| crystal | symmetry | theory | a-axis length [Å] | lattice parameter b [Å] | length of lattice vector c [Å] | angle β between lattice vectors a and c [°] |
|---|---|---|---|---|---|---|
| WAl<sub>4</sub> | Cm, No. 8 | HSEsol | 5.221 | 17.643 | 5.189 | 99.86 |